ThSi (thorium monosilicide) (Pnma, no. 62), (101) surface plane, Th-terminated, with Th and Si beneath / r²SCAN / tensile surface stress averaged over directions: 2.0 N/m
Ta0.733Nb0.267N (P-6m2, no. 187), random mixed crystal / r²SCAN / mean nearest neighbour distances (Ta–N): 2.22 Å / mean nearest neighbour distances (Nb–N): 2.24 Å
bilayer Ruddlesden–Popper La-327 (Cmcm, no. 63), neutral La vacancy (V_La), at (0.18, 0.24, 0.25), Wyckoff 8g, in the La-rich regime / r2SCAN+U / unrelaxed formation energy: 11.99 eV / change of net moment: -3 μB
3C-silicon carbide, Hf interstitial migration, +4 charge state / r²SCAN (remark: this method missed its lab check) / migration barrier (in all three dimensions): 2.61 eV
Mo6AgS8 Chevrel phase, Ag–Mo antisite pair, charge: 0 / r²SCAN (remark: ends as another defect, in which an exchanged atom lies far from the site that it was given) / energy to exchange two nearby atoms: 3.02 eV
monoclinic 6H-perovskite Ir2CaBa3O9, neutral Ir vacancy (V_Ir), Ir-rich limit / r²SCAN / formation energy: 5.48 eV
Hf3CeO8(010) surface (P-1, no. 2), O-terminated, with O and O beneath, from the bulk band edges / r²SCAN / ionization energy: 7.33 eV
NbSr2N3 (C2/c, no. 15), vanadium incorporated on the Nb sublattice / HSE / transition level above valence band (+4/+3): 0.16 eV / transition level below conduction band (+4/+3): 3.20 eV / transition level above valence band (+3/0): 0.23 eV / transition level below conduction band (+3/0): 3.13 eV / transition level above valence band (0/-1): 2.89 eV / transition level below conduction band (0/-1): 0.47 eV
Sn5SrBa4O15(100) surface (P4/mmm, no. 123), Sn5O10-terminated, with Ba4SrO5 beneath, from the bulk band edges / r²SCAN / electron affinity: 4.25 eV
monoclinic ZrO2 (P21/c), La on Zr's site next to interstitial F / r²SCAN (remark: the host may rearrange around La_Zr–F_i(0); the host may rearrange around F_i(0); F_i can rearrange into a lower defect) / binding energy (positive if they attract) (La_Zr(0) + F_i(0) → La_Zr–F_i(0)): 2.03 eV
AlIn3Sb4 (I-42m, no. 121), O incorporated on the Sb sublattice (O_Sb) / r2SCAN+rVV10 with HSE06 band edges / zero phonon line (hole capture at charge 0): 0.59 eV / relaxation energy (hole capture at charge 0): 0.37 eV / mean phonon energy (hole capture at charge 0): 12 meV / lower bound on the Huang Rhys factor (hole capture at charge 0): 30.0 / classical barrier to nonradiative capture (hole capture at charge 0): 0.03 eV
GaAgSeS(101) surface (I2_12_12_1, no. 24), Ag-terminated, with S beneath, from the bulk band edges / r²SCAN / electron affinity: 4.44 eV